DFT results

r2SCAN predicts that TiSb2O5 (space group C2/c) has a volume of 15 Å3/atom.
r2SCAN predicts that ZrTaN2 (zirconium tantalum nitride) (space group R-3m) has a formation energy of -1.5 eV per atom.